Calculated properties

Q: What does PBEsol on HSE06 geometries give for a Ti–Mg defect pair (Ti_{Al}–Mg_{Al}) in wurtzite AlN (P6_3mc) (charge +1, spin 1/2, about Cs symmetry, nucleus: N with 3 Al at 1.91 Å and 1 Mg at 2.21 Å, with the most spin)?
A: The isotropic hyperfine parameter A_iso of ¹⁴N is 8.51 MHz, the nitrogen-14 anisotropic hyperfine parameter (A∥ − a)/2 is 18.0 MHz, the quadrupolar coupling constant CQ for nitrogen-14 is 2.87 MHz and the Voronoi atomic spin population ρ is 0.387 electrons.

Task: estimate the PBEsol on HSE06 geometries result for B on the N site (B_{N}) in c-BN (charge -1, spin 1/2, about C3v symmetry, nucleus: N with 4 B at 1.55 to 1.57 Å, 2.64 Å from the atom with the most spin, mean of 3 alike).
Answer: isotropic hyperfine parameter A_iso of ¹⁴N 3.93 MHz, nitrogen-14 anisotropic hyperfine parameter (A∥ − a)/2 1.83 MHz, quadrupolar coupling constant CQ for nitrogen-14 0.30 MHz and Voronoi atomic spin population ρ 0.027 electrons